Calculated properties

optB88-vdW//r2SCAN+rVV10 run on hydroxyl-covered (1̄11) face of monoclinic-phase HfO₂ with 2.3 singly coordinated and 2.3 bridging OH species per nm², reaction O-H* + RuO4 → O-RuO3(OH)*, surface cell area 1.31 nm² (remark: not checked against measurements; other bonds change too; the reference surface relaxed to a lower form; the surface rearranged as it relaxed) finished: reaction energy from the separated reactants to the adsorbed products = -0.81 eV
r2SCAN+rVV10 run on amorphous Al₂O₃ with 7.2 OH/nm², reaction O-H* + MoO2Cl2 → O-MoO2Cl* + HCl at a full inhibitor layer of (dimethylamino)dimethyl(octyl)silane (bound by SiMe2(nOct)(NMe2) + H* → SiC10H23* + C2H7N; 2.7 per nm²), surface cell area 1.11 nm² (remark: not checked against measurements; one patch of a glass that a learned potential made; the slab has a lower form) finished: overall reaction energy, separated reactants to separated products = 0.10 eV